With AM05, we obtain for stannite Cu<sub>2</sub>HgSiTe<sub>4</sub> (remark: doubtful: it includes the strain energy of another functional's geometry) a ΔE<sub>f</sub> of -0.07 eV per atom.

Calculations on orthorhombic ordered HfTa<sub>0.5</sub>Nb<sub>0.5</sub>O<sub>4</sub> (Cmm2) with hybrid DFT (HSE06) (remark: doubtful: it includes the strain energy of another functional's geometry) yield a ΔE<sub>f</sub> of -3.01 eV per atom.

Calculations on a neutral Pd vacancy (V<sub>Pd</sub>) in tetragonal Pd-In compound PdIn<sub>2</sub> (I4/mcm) (supercell of 24 atoms, under palladium-rich conditions) with rSCAN (remark: doubtful: it includes the strain energy of another functional's geometry) yield a formation energy of 1.59 eV.

With DFT (LDA), we obtain for the orthorhombic Rb<sub>3</sub>TaSe<sub>2</sub>Po<sub>2</sub> (110) surface (Fmm2) (film thickness 12.7 Å) an electron affinity χ of 3.39 eV.

Calculations on Ge5Si (C2/m) with hybrid DFT (HSE06) yield a calculated lowest direct bandgap of 0.914 eV.

Calculations on the trigonal ordered Mg<sub>0.25</sub>Cd<sub>0.75</sub>S<sub>0.25</sub>Te<sub>0.75</sub> (11-20) surface (P3m1) (film thickness 11.1 Å) with hybrid DFT (HSE06) yield a calculated lowest direct bandgap of 2.361 eV.

With DFT (r2SCAN), we obtain for an In atom occupying a Cd lattice site (In<sub>Cd</sub>) (next to 1 S, 2 Se and 1 Te) in triclinic ordered CdS<sub>0.2</sub>Se<sub>0.2</sub>Te<sub>0.6</sub> (P1) (1-in-15 replacement) an a of 4.514 Å, a b of 6.321 Å, a unit-cell parameter c of 11.90 Å, a mean dopant-site bond length (CN = 4) of 2.767 Å and a ΔV/V (per-atom volumes) of 1.261 %.

With DFT (r2SCAN), we obtain for a Pd atom occupying a Ga lattice site (Pd<sub>Ga</sub>) in tetragonal Ga<sub>2</sub>Se<sub>2</sub>Te (I4<sub>1</sub>md) (1-in-12 replacement) a net spin magnetization integrated over the cell of 1 Bohr magnetons and a maximum local spin moment of 0.455 Bohr magnetons.

With PET-MAD-S 1.6 (machine-learned potential), we obtain for the trigonal RbMoTeO<sub>6</sub> (11-20) surface (P312) (film thickness 10.7 Å) an E<sub>surf</sub> of -0.11 J/m².

Calculations on a neutral Co-on-Sc antisite in ScCoP (P31m) (27-atom cell) with DFT (r2SCAN) yield an average outward movement of the atoms coordinating the defect site of -0.025 Å and a maximum host-atom displacement Δr<sub>max</sub> of 0.192 Å.

With hybrid DFT (HSE06), we obtain for the tetragonal Al<sub>2</sub>AsBi (110) surface (I-42d) (film thickness 4.3 Å) a VBM depth below vacuum of 5.49 eV.

With DD-r2SCANH+SOC, we obtain for a Hg atom occupying a Cd lattice site (Hg<sub>Cd</sub>) (site 4 of 5) in triclinic MgCd<sub>5</sub>S<sub>2</sub>Te<sub>4</sub> (P1) (1-in-10 replacement) a calculated largest eigenvalue gap in the neighborhood of the Fermi level of 1.259 eV and a calculated gap between the highest occupied and lowest unoccupied levels of 1.259 eV.

Calculations on a neutral Ag vacancy (V<sub>Ag</sub>) in rhombohedral Sc-Pd-Ag-Ga compound Sc<sub>4</sub>Pd<sub>2</sub>AgGa (R-3m) (32-site supercell, all Δμ = 0 relative to the elemental phases) with DFT (LDA) (remark: doubtful: it includes the strain energy of another functional's geometry) yield a formation energy of 1.48 eV.

With hybrid DFT (HSE06), we obtain for an In atom occupying a Sn lattice site (In<sub>Sn</sub>) in monoclinic ordered Sn<sub>0.125</sub>Ge<sub>0.75</sub>Si<sub>0.125</sub> (Pm) (1-in-4 replacement) a calculated gap between the highest occupied and lowest unoccupied levels of 0.000 eV.

Calculations on a Sn atom occupying a Pd lattice site (Sn<sub>Pd</sub>) in trigonal Pd-In compound Pd<sub>2</sub>In<sub>3</sub> (P-3m1) (with 25% tin) with r2SCAN+SOC yield a N(E) within ~0.4 eV of E<sub>F</sub> of 0.412 states/eV per atom.

With WC, we obtain for a F atom occupying a C lattice site (F<sub>C</sub>) (next to 2 Hf and 4 Ta) in tetragonal HfTa<sub>4</sub>C<sub>5</sub> (hafnium tantalum carbide) (I4/m) (1-in-15 replacement) a N(E) within ~0.4 eV of E<sub>F</sub> of 0.328 states/eV per atom.